1. CrB (space group Pnma): PBEsol electronic density of states near the Fermi level (within about 0.2 eV) 0.829 states/eV per atom
2. IrPtO4 (space group Cmmm): LDA electronic density of states near the Fermi level (within about 0.2 eV) 0.700 states/eV per atom